Calculated properties

With rev-vdW-DF2, we obtain for splitting of CoH(PF3)* into CoH* + PF3* on the mixed cobalt/silicon-terminated CoSi2(110) surface a cobalt-phosphorus distance in the activated complex (bond being broken) of 2.25 angstrom, a magnitude of the TS imaginary frequency with the slab atoms held fixed of 91 cm^-1, a Q_ads^TS (Bader, net) of -0.44 e and a zero-point energy contribution to the forward activation barrier of -0.04 eV.